formula	case	method	remark	result
a-Si3N4 with 4.3 NH2/nm² and 4.3 NH/nm²	reaction N-[C3H7Cl2Si]* + HfCl4 → N-HfCl3* + [C3H7Cl2Si]Cl at a full inhibitor layer of trichloro(propyl)silane (bound by Si(nPr)Cl3 + H* → SiC3H7Cl2* + HCl; 2.6 per nm²), 1.16 nm² supercell	ωB97M-V//r²SCAN+rVV10	not checked against measurements; its edge-sharing tetrahedra may be unusually reactive; one patch of a glass that a learned potential made; the slab has a lower form	reaction energy to the adsorbed products, relative to the separated reactants 0.23 eV; reaction energy between isolated reactants and isolated products 0.87 eV
Rh(111) with a terrace O coverage of 1.0 nm⁻²	etch step *Rh + *O → RhO(g) (the Rh is an adatom, and takes O from the terrace), 0.99 nm² surface cell	rev-vdW-DF2//r²SCAN+rVV10	not checked against measurements; its electronic state is in doubt; r2SCAN+rVV10's magnetism here may be an artefact; the open-shell product is less sure	reaction energy including product desorption 4.43 eV; energy to desorb the gaseous product 4.22 eV
reaction Mo(Cp)* + O* → Mo(cyclo[CCHCHCHCH])* + OH* on Mo(111)	-	r²SCAN+rVV10//rev-vdW-DF2	this method puts whole depositions too far uphill	surface reaction energy ΔE, each adsorbate in its own cell 0.83 eV
Al(CH3CH(CH2)CH3)2* + TaF5* → Al(CH3CH(CH2)CH3)2F* + TaF4* on the Al-terminated Al3Ta(110) surface	-	r²SCAN+rVV10//rev-vdW-DF2	this method puts whole depositions too far uphill	surface reaction energy ΔE, each adsorbate in its own cell -0.84 eV
amorphous SiO2 with 4.1 OH per 100 Å² of surface	reaction Ru(C6H6)(chd) → Ru(C6H6)* + chd (Ru(C6H6)(chd) = (benzene)(1,3-cyclohexadiene)ruthenium) at a full inhibitor layer of (dimethylamino)trimethylsilane (bound by SiMe3(NMe2) + H* → SiC3H9* + C2H7N; 2.8 per nm²), 1.45 nm² supercell	HSE06-D3(BJ)//r²SCAN+rVV10	not checked against measurements; a spectator ligand has slipped on or left its metal; one patch of a glass that a learned potential made; the slab has a lower form	reaction energy between isolated reactants and isolated products 3.39 eV
AlClF2* → AlF2* + Cl* on the Al-terminated RuAl(100) surface	-	rev-vdW-DF2	this method puts whole depositions too far uphill	surface reaction energy ΔE, each adsorbate in its own cell 0.58 eV
H:Si(111) surface	reaction SnCl4(g) + H* → SnCl3* + HCl(g) (exchange with a surface group; the two bonds swap partners) at a surface Si atom, 1.15 nm² supercell	r²SCAN+rVV10	not checked against measurements; other bonds change too	reaction energy with reactants and products at infinite separation -0.21 eV; energy change on going from infinitely separated reactants to surface-bound products, before any desorb -0.47 eV; energy of desorption of the volatile reaction product 0.26 eV
reaction Si(CH3)3(N(C(CH3)(NCH3))(CH3))* → Me-amd* + Si(CH3)3* on Ru(0001)	Me-amd: N,N'-dimethylacetamidinate	RPBE//rev-vdW-DF2	not checked against measurements	surface reaction energy ΔE, each adsorbate in its own cell -1.10 eV
clean (100) surface of TiN	reaction Ta(NMe2)5 → Ta(NMe2)4* + NMe2* (Ta(NMe2)5 = pentakis(dimethylamido)tantalum), 1.16 nm² supercell	rev-vdW-DF2//r²SCAN+rVV10	not checked against measurements	reaction energy with the products still adsorbed and the surface annealed, referenced to the separated reactants -1.29 eV
CH3CH* dissociation into CH3C* and H* on the Si-terminated C49-TiSi2(021) surface (a < c < b)	-	optB88-vdW//rev-vdW-DF2	not checked against measurements	surface reaction energy ΔE, each adsorbate in its own cell -0.23 eV
MoOI* → MoO* + I* on the Si-terminated tetragonal MoSi2(112) surface	-	r²SCAN+rVV10//rev-vdW-DF2	this method puts whole depositions too far uphill	surface reaction energy ΔE, each adsorbate in its own cell 0.30 eV
amorphous Al2O3 with 7.2 OH per 100 Å² of surface	reaction MoCl5 → MoCl4* + Cl* at a full inhibitor layer of acetic acid (bound by AcOH + OH* → C2H3O2* + H2O; 5.4 per nm²), less one molecule per cell,, 1.11 nm² supercell	optB88-vdW//r²SCAN+rVV10	not checked against measurements; one patch of a glass that a learned potential made; the reference layer relaxed to a lower form; the slab has a lower form	reaction energy to the adsorbed products, relative to the separated reactants 1.13 eV
reaction Ni(CH3N(CH3)CHCH(CH3)O)(dmap)* → Ni(dmap)* + CH3N(CH3)CHCH(CH3)O* on Ni/Si-terminated NiSi(111)	dmap: 1-dimethylamino-2-propoxide	RPBE//rev-vdW-DF2	this method puts whole depositions too far uphill	surface reaction energy ΔE, each adsorbate in its own cell -1.69 eV
the reaction Al(CH3CH(CH2)CH3)(acac)* → Al(CH3CH(CH2)CH3)* + acac* on Al-terminated θ-CuAl2(001)	acac: acetylacetonate	optB88-vdW//rev-vdW-DF2	this method puts whole depositions too far uphill; the surface itself rearranges	surface reaction energy ΔE, each adsorbate in its own cell 0.62 eV
the reaction SiClCH3* → CH3* + SiCl* on Si-terminated NiSi2(111)	-	RPBE//rev-vdW-DF2	not checked against measurements	surface reaction energy ΔE, each adsorbate in its own cell -0.15 eV
OH-covered a-InGaZnO4 with 6.9 OH sites per nm²	reaction O-H* + SiHCl3 → O-SiHCl2* + HCl (first ligand exchange), 1.16 nm² supercell	rev-vdW-DF2//r²SCAN+rVV10	not checked against measurements; one patch of a glass that a learned potential made	reaction energy with reactants and products at infinite separation -0.62 eV; energy of reaction ΔEr at the most favourable site studied (reactants and products both separated) -0.75 eV; energy change on going from infinitely separated reactants to surface-bound products, before any desorb -1.07 eV; energy of desorption of the volatile reaction product 0.44 eV